First-principles data

Formula; Method; Remark; Electronic reaction energy [eV]; Reaction free energy with each gas at 1 bar (200 °C) [eV]; Reaction free energy with each gas at 1 bar (300 °C) [eV]; Reaction free energy with each gas at 1 bar (400 °C) [eV]
reaction of Mo(CH2CHCH2)4(g) with 2 H2(g) to give Mo(s) and 6 C2H4(g); r²SCAN+rVV10//rev-vdW-DF2; this method missed its lab check, putting depositions too far uphill; 0.85; -2.07; -2.68; -3.27